DFT results

Compound	System	Method	Remark	Result
(101) face of alpha-cristobalite SiO₂ carrying 4.9 hydroxyls per square nanometre as single silanols	O atom (in C5H14OSbSiTe; bonded to C and Sb; accepting an H bond from O) of the adsorbed product of the step O-Sb(OEt)2* + Te(SiMe3)2 → O-Sb(OEt)(Te(SiMe3))* + SiMe3(OEt) (earlier: Sb(OEt)3 binds at O-H and loses OEt as EtOH), adsorption density 0.61 nm⁻²	r2SCAN ΔSCF on r2SCAN+rVV10 geometries	its lab check passed, but had no case like this; the product may have lower forms; less sure, as electrons probably drifted into a level that the hole pulls down	O 1s core-level binding energy (CLBE, from the surface's pre-adsorption vacuum level, aligned to one measured peak) 537.15 eV; O 1s binding energy shift relative to the substrate peak -0.82 eV; final-state contribution to the O 1s core-level shift relative to the substrate peak -0.89 eV
HfO₂(-111) (monoclinic, clean surface)	surface O atom (bonded to 3 Hf, and to Hf of the adsorbate; 1.3 Å below the adsorbate-free surface's top heavy atom) beside the adsorbed product of the step Hf(NMe2)3* → Hf(NMe2)2* + NMe2* (earlier: Hf(NMe2)4 dissociates at its bond to NMe2), adsorption density 0.76 nm⁻²	PBEsol ΔSCF on r2SCAN+rVV10 geometries	its lab check passed, but had no case like this; the product may have lower forms	O 1s core-level binding energy (CLBE, from the surface's pre-adsorption vacuum level, aligned to one measured peak) 535.30 eV; O 1s binding energy shift relative to the substrate peak -0.35 eV